Formula  Space group  Case  Method  Minimum site-exchange energy of two unlike atoms [eV]
BaCu2Ga2  C2/c, no. 15  -  r2SCAN  0.39
Fe7Rh  Im-3m, no. 229  -  r2SCAN  -0.08
Li3Ni2Al4  P-3m1, no. 164  -  r2SCAN  0.78
Mn5Ga3  Cmmm  -  r2SCAN  0.05
CaCu2S2  P-3m1  -  HSE06  2.05
InAlN2  P3m1  elements: metals  r2SCAN  -1.01
wurtzite-derived Zn3WN4  -  -  r2SCAN  4.58
ruarsite (RuAsS)  P21/c  -  r2SCAN+rVV10  5.24
Mn10Si3Sb3  P-62m, no. 189  -  r2SCAN  -0.63
tetragonal scheelite bismuth orthovanadate  I41/a, no. 88  -  r2SCAN  2.56
Rb2ZnTe2  Ibam  -  r2SCAN  2.34
CrSi  P213  -  r2SCAN  1.49
Mn6Si2B  P-62m, no. 189  -  r2SCAN  1.32
In2SnTe  I-42d, no. 122  -  r2SCAN  0.48
C14 ScFe2  -  -  r2SCAN  1.91
Cu2ZnSiTeSe3  P1, no. 1  elements: metals  r2SCAN+rVV10  0.22
FeRhSb6  C2/m, no. 12  -  r2SCAN+rVV10  0.02
Al2SnTe  I-42d, no. 122  -  r2SCAN  0.79
beta-NaFeO2-type magnesium tin nitride  -  -  r2SCAN  1.30
TiNiSi-type MnCoSi  -  -  r2SCAN  1.38
Mn2Ni5Si  P4/mmm, no. 123  elements: metals  r2SCAN  0.08
Cr3Si-type Nb3Pt  -  -  r2SCAN  0.65
defect chalcopyrite cadmium gallium telluride  -  -  r2SCAN+rVV10  0.33
LaMnGe2  Cmcm  -  r2SCAN  1.39